First-principles data

At the r2SCAN+U level, La3Bi5O12 (space group P-1) shows a bulk modulus of 51 GPa.

According to r2SCAN+rVV10, Sc5Te6 (space group C2/m, no. 12) has a bulk modulus of 56 GPa.

According to r2SCAN meta-GGA, Zn5Sb4O15 (space group P3c1, no. 158) has a bulk modulus of 191 GPa.

At the r2SCAN meta-GGA level, CoRhGa2 (space group P4/mmm) shows a bulk modulus of 192 GPa.

At the r2SCAN meta-GGA level, GaMo2Ta2B4 (space group Immm, no. 71) shows a bulk modulus of 266 GPa.

According to r2SCAN meta-GGA, Ni4CaKP4 (space group P4/mmm, no. 123) has a bulk modulus of 61 GPa.

According to r2SCAN+rVV10, SrSc2Hf4S12 (space group P-31m) has a bulk modulus of 42 GPa.

According to r2SCAN meta-GGA, LuSc2Ge3 (space group Cmcm) has a bulk modulus of 95 GPa.

According to r2SCAN+rVV10, GaMn4Se4S4 (space group F-43m, no. 216) has a bulk modulus of 53 GPa.

According to r2SCAN meta-GGA, NiVP (space group Pnma, no. 62) has a bulk modulus of 181 GPa.

At the r2SCAN meta-GGA level, Th2TaVN6 (space group P21/c) shows a bulk modulus of 249 GPa.

According to r2SCAN+U, MoCuO4-III has a bulk modulus of 106 GPa. In experiments on it, the bulk modulus is 67 GPa (α, second-order Birch-Murnaghan fit, B' fixed at 4, high-pressure powder XRD).